r²SCAN with spin-orbit coupling run on Li2OsO5 (I4mm) finished: overall weight of one spin axis in the CB-edge spin texture with the r2SCAN meta-GGA = 50 %, ΔE_valley (VBM, r2SCAN) = 0.000 meV